BaTb2O4 (Pnma) / DFT-r2SCAN (remark: 4f levels left out) / computed smallest direct gap: 3.76 eV
RbCd2Sb2 (I4/mmm) / DFT-PBEsol / total magnetic moment per atom: 0.00 μB per atom
Ta2SiNS4 (P-3m1, #164) / r2SCAN+rVV10, for the best-conducting or the mean polarisation / photon energy at which the interband ε2 reaches 1 for the best-conducting or the mean polarization: 0.35 eV
SrIr2Ge2 (I4/mmm), wavelength: 532, thickness: 10 / DFT-PBEsol / CIELAB b*: 0.00 / C*ab: 4 / flat-surface absorptance averaged over the solar spectrum: 51 % / visible light transmission (VLT) at 10 nm film thickness: 33 % / photon-energy span of the hyperbolic band: 0.11 eV / polarization contrast in reflectance at 532 nm: 15 points
SrGa2Sn2 (I4/mmm, #139) / DFT-r2SCAN / crystal density: 5.78 g cm⁻³ / cohesive energy of the solid: 3.11 eV atom⁻¹ / density of states at the Fermi level: 0.349 per eV per atom
CuGe2P3 (Cc, #9) / r2SCAN+rVV10 / cell volume per atom: 18.9 Å³/atom
Au3InBi2 (P3m1, #156) / DFT-PBE / crystal density: 11.96 g cm⁻³ / E_hull (compound itself excluded from the hull): 8 meV per atom / cohesive energy of the solid: 2.84 eV atom⁻¹ / density of states at the Fermi level: 0.45 per eV per atom
Li2CN2 (I4/mmm, #139), start: r²SCAN / G0W0@r2SCAN / lowest direct Eg^QP (G0W0 from r2SCAN): 6.37 eV / difference between the direct and fundamental band gaps (G0W0 from r2SCAN): 0.00 eV
TlAg2RhF6 (R3, #146) / DFT-HSE06 / computed VBM–CBM gap: 3.43 eV
ZrTcSb (I4/mmm, #139) / r2SCAN with the coupling to phonons / γ (r2SCAN): 8.53 mJ/(mol K²)
KGeCl3 (R-3) / r2SCAN+rVV10 / crystal density: 2.42 g cm⁻³ / cohesive energy of the solid: 3.26 eV atom⁻¹
CaZnB2 (R3m) / DFT-r2SCAN / formation energy from the elements: 0.03 eV atom⁻¹
Li2ZnMo2N4 (R-3m, #166), temperature: 300 / DFT-r2SCAN / highest principal lattice thermal conductivity (LTC) at 300 K from an r2SCAN phonon BTE calculation: 21.42 W m-1 K-1 / isotopically pure average lattice thermal conductivity at 300 K (r2SCAN, BTE): 17.20 W m-1 K-1 / τ_4ph⁻¹/τ_tot⁻¹ for heat-carrying modes (r2SCAN-BTE, T = 300 K): 15 % / thermal-conductivity-weighted median phonon mean free path at 300 K from r2SCAN BTE calculations: 17.2 nm / κph,a (300 K, r2SCAN BTE): 21.42 W m-1 K-1 / κL along b at 300 K (r2SCAN, phonon BTE): 21.42 W m-1 K-1
Li2IrPt (P-6m2, #187) / r2SCAN+rVV10 / cell volume per atom: 13.3 Å³/atom
TaRuSb (F-43m, #216) / DFT-r2SCAN / computed smallest direct gap: 2.15 eV
cubic Rb2KGaF6 / DFT-HSE06 / computed VBM–CBM gap: 8.46 eV
K2Se3 (Cmc21) / r2SCAN+rVV10, with polar phonons by Feynman's polaron / hole large-polaron effective mass: 2.454 m_0
CsHfOF3 (Pmmm, #47) / r2SCAN, of the electrons alone, at long wavelengths / birefringence magnitude: 0.197 / refractive index: 1.616
BiPoI (P3m1, #156) / DFT-HSE06 / computed smallest direct gap: 1.14 eV
YCCl (C2/m) / r2SCAN+rVV10 / cell volume per atom: 19.7 Å³/atom
CaPdCd2 (Cmcm, #63) / PBEsol with the coupling to phonons / γ: 6.51 mJ/(mol K²)
LuY3ZrIn3 (P-6c2, #188) / DFT-r2SCAN / total magnetic moment per atom: 0.04 μB per atom
A15 Ta3Ge (Pm-3n) / r2SCAN+rVV10 / total magnetic moment per atom: 0.00 μB per atom
CeNBr (P4/nmm, #129) / r2SCAN+rVV10 / total magnetic moment per atom: 0.00 μB per atom